TaSnS₂Se₂ (P3̄m1, No. 164), neutral vacancy on the selenium sublattice, 24-atom cell, from the pure elements; TM (remark: doubtful: it includes the strain energy of another functional's geometry); E_form: 2.7 eV
Ti₄AuIn₃ (P4/mmm, No. 123), tin substituting for indium (site 2 of 2), 1 in 12; r2SCAN+SOC (remark: doubtful: it includes the strain energy of another functional's geometry); energy of substitution: 0.0 eV
FeCoSi(010) surface (Pnma, No. 62), 7.4 Å film; r2SCAN; vacuum work function: 4.7 eV
Fe₃Co (I4/mmm, No. 139), neutral oxygen interstitial defect, 32-atom cell, Fe-rich; PBEsol; E_form: 0.2 eV